Simulation summary

We ran HSE06 on Zn_Si–V_Si in Si (silicon) (charge -2, spin 1, about C3v symmetry, nucleus: Si with 4 Si at 2.35 to 2.37 Å, 2.37 Å from the atom with the most spin, mean of 6 alike) (remark: rough, as it's sensitive to the k-mesh; the isotropic part lacks core polarization) and found that its ²⁹Si Fermi contact term is -8.16 MHz and its anisotropic HF interaction constant b for ²⁹Si (defined by A∥ = a + 2b) is -2.10 MHz.